First-principles data

Formula; Space group; System; Theory; Result
Ge2BiSbSe5; R3m; -; rVV10; "GH 13.64 GPa; VRH Young's modulus 36.29 GPa; elastic constant C11 72.10 GPa; elastic constant C12 29.00 GPa; elastic constant C13 21.66 GPa; elastic constant C33 43.83 GPa"
SrMoF6; P312; +1.6% biaxial strain in the (11-20) plane; GGA-PBEsol; magnetic moment per atom 0.25 μB per atom